| Crystal | System | Theory | Remark | V<sub>bi</sub> at D = 0 (top electron barrier minus bottom) [V] |
|---|---|---|---|---|
| a shorted capacitor of polar (Pca21) Hf0.5Zr0.5O2 (001) between Ti-ended TiN(111) electrodes | 8 cation planes thick, ordered alloy, rock-salt TiN strained to fit the film, abrupt single-domain model, polarization counted from cubic fluorite, with Sc in place of all the outermost cations and 1/2 O removed for each outermost cation at its top interface | RPBE on r2SCAN+rVV10 geometries | not checked against measurements; electrons in the film probably pin an interface's barrier; such voltages were far off in lab checks, mostly with the wrong sign | 0.72 |
| a shorted capacitor of polar (Pca21) ZrO2 (001) between W(110) electrodes | 8 cation planes thick, bcc W strained to fit the film, abrupt single-domain model, polarization counted from cubic fluorite, with 1/2 N added for each outermost cation at its top interface | r2SCAN+rVV10 | not checked against measurements; such voltages were far off in lab checks, mostly with the wrong sign | -0.23 |
| wurtzite Al<sub>0.67</sub>Sc<sub>0.33</sub>N(0001) film sandwiched between two Mo(110) electrodes under short-circuit boundary conditions | 8 cation planes thick, ordered alloy with zigzag chains of the rarer cation, bcc Mo strained to fit the film, single domain, with Si in place of all the outermost cations at its top interface | LDA on r2SCAN+rVV10 geometries | not checked against measurements; an interface reacted; such voltages were far off in lab checks, mostly with the wrong sign | 0.17 |
| (001)-oriented polar orthorhombic ZrO<sub>2</sub> (space group Pca2_1) between short-circuited (110)-oriented molybdenum electrodes | 8 cation planes thick, bcc Mo strained to fit the film, abrupt single-domain model, polarization counted from cubic fluorite, with 1/2 O removed and 1/2 F added for each outermost cation at its top interface | PBEsol on r2SCAN+rVV10 geometries | not checked against measurements; such voltages were far off in lab checks, mostly with the wrong sign | 0.05 |